Task: estimate the r²SCAN+rVV10 result for an F atom (bonded to Si of the surface) of reacted SF4 (split into CH3F3S (with CH3 from the slab, with no bond to the surface) and F (on Si)) on TMS-functionalized α-cristobalite SiO2(101) with 2.4 O-TMS and 2.4 OH per nm² (coverage 0.61 per nm²) (remark: one of several forms of this termination; other products may be lower).
Answer: bond length F-Si (to the surface) 1.61 Å and height above the adsorbate-free surface's top heavy atom -0.8 Å

Task: estimate the r2SCAN result for F on O's site next to Ti on Hf's site in HfSiO4 (I41/amd) (charge -1, Cs symmetry).
Answer: bond length F-Si (at the defect) 1.642 Å and net spin moment 2 μB